Simulation summary

| compound | system | functional | remark | result |
|---|---|---|---|---|
| atomic oxygen adsorbed as a layer on Co/Si-terminated CoSi2(110) | surface cell area 1.21 nm² | RPBE//rev-vdW-DF2 | not checked against measurements; the surface itself rearranges; at best metastable in rev-vdW-DF2; the program warned about an electronic state; may be far too high, as forms that rebuild the surface were set aside | adsorbate formation energy averaged over the layer, 19.8 nm⁻², with the chemical potential set by O2(g) -2.69 eV |
| CH3O adsorbed on Co/Si-terminated CoSi(100) | surface cell area 1.17 nm² | rev-vdW-DF2 | not checked against measurements; the surface itself rearranges; lies above a mixture of thinner and denser layers in rev-vdW-DF2 | mean formation energy per adsorbate at 7.7 per nm², referenced to CH4(g), H2O(g) and H2(g) 0.44 eV |